Compound  Symmetry  System  Theory  Remark  Solution energy without ZPE correction [eV]  Zero-point-corrected dissolution energy (zero-point term from r²SCAN) [eV]
cobalt silicide CoSi  P213, no. 198  V_Si–Br complex, Br coordinated by 7 Co and 6 Si, vacancy formation energy included, Br referenced to Br2 gas and removed Si to elemental Si  PBEsol on rescaled r2SCAN geometries  not checked against measurements  4.99  5.01